First-principles data

With a learned potential, quasi-harmonic to first order, on a structure that the potential relaxed and DFT didn't, we obtain for ZrSc₃LaSe₈ [R3̄m] a thermal expansion along c at 300 K by a learned potential of 5.6 10⁻⁶/K.

Calculations on ZrAg₂TeO₆ [R3̄] with a learned potential, quasi-harmonic to first order, on a structure that the potential relaxed and DFT didn't yield a thermal expansion along c at 300 K by a learned potential of 6.4 10⁻⁶/K.